According to ωB97M-V/SMD//B3LYP-D4, the aqueous cleavage of the Zn-O bond of Zn(OH)(H2O)2-OZn(OH)(H2O)2 (a cluster model of an oxide of In, Ga, Zn or Sn, such as IGZO or ITO) by H2PO4⁻ (3 further explicit waters, etchant at 1 mol/L, a path on which the metal first binds the new group) (remark: this method missed its lab check; in ωB97M-V/SMD it lies below a neighboring minimum, so is no barrier from that side; includes the metal's uptake of water; the metal may hold too few waters; forms with a further bridge, which can be much lower, were left out) has a Gibbs energy of the second transition state relative to the separated reactants (H transfer, 25 °C) of -35.1 kJ/mol.

At the r2SCAN meta-GGA level, P substituting for Ti at the coincidence interface of C54 TiSi2(001) with bcc Ta(110) (one solute atom per 1.18 nm², matched at 6:15 surface cells, rotated by 10.7°, Ta strained by 1.6% and 0.2%, with a the shortest axis and c the longest) (remark: not checked against measurements; an idealized interface, with no sites tried inside the Ta; the solute relaxes over 1 Å off that site) shows a segregation energy from a substitutional site in bulk TiSi2 (negative if bound) (most stable site) of -3.53 eV.

According to HSE06 (partly with r2SCAN force constants) + T-matrix, Si-site Zn (Zn_Si) in 3C-SiC (space group F-43m) (neutral, 2 unpaired electrons) (remark: not checked against measurements; leaves out scattering by the defect's spin or reorientation; rough, as its spin state depends on the k-points) has a lowest resonant phonon-scattering frequency (sharp or broad, from the scattering phase shifts) of 4.0 THz.

At the r2SCAN meta-GGA level, an H atom (neighbours Zn at 1.66 Å (which has 3 O), Zn at 1.73 Å (3 O); nearest O at 2.51 and 2.57 Å; H at 2.29 Å) at an O vacancy holding two H (charge 0; as two H on metals; the missing O was bonded to 2 In and 2 Zn; nearest metals In at 2.1 Å, Zn at 2.3 Å, In at 2.4 Å, Zn at 2.6 Å and Zn at 3.7 Å) in a-In–Ga–Zn–O with cation ratio In:Ga:Zn = 5:1:3 (remark: such values missed their lab check, which had only other elements; a learned potential made the glass; the sign means little, as η is near 1) shows a quadrupole coupling C_Q of ²H of 0.043 MHz and a field-gradient asymmetry η of 0.95.